{"compound": "PbAl2O4", "space_group": "P6322", "method": "MS2", "electron band mass [m₀]": 0.91}
{"compound": "InNbF6", "space_group": "Fm-3m", "method": "vdW-DF", "electron band mass [m₀]": 4.10}
{"compound": "AgAs2LiSr2", "space_group": "P-6m2, hexagonal", "method": "r2SCAN", "electron band mass [m₀]": 0.07}
{"compound": "ordered Al1.5Ga0.5S3", "space_group": "P1, triclinic", "method": "WC", "electron band mass [m₀]": 0.35}
{"compound": "HfS4Sr2", "space_group": "I4/mmm, tetragonal", "method": "LDA", "remark": "doubtful: the gap is so narrow that the bands may be inverted", "electron band mass [m₀]": 0.21}
{"compound": "CsBeBr3", "space_group": "Cmc21", "method": "MS2", "electron band mass [m₀]": 0.38}
{"compound": "ordered Na0.5K0.5H", "space_group": "R3m, rhombohedral", "method": "WC", "remark": "doubtful", "electron band mass [m₀]": 0.48}
{"compound": "ordered HfSe1.5S0.5", "space_group": "P-3m1, trigonal", "method": "rVV10", "electron band mass [m₀]": 0.45}